Computed values

| compound | case | theory | transition level above valence band (0/-1) [eV] | transition level below conduction band (0/-1) [eV] |
|---|---|---|---|---|
| AlN | Al-site Ga next to a vacancy on the Al sublattice, overall spin moment 3 μB when the defect charge is 0, 2 μB when it is -1 | HSE06 | 1.99 | 3.60 |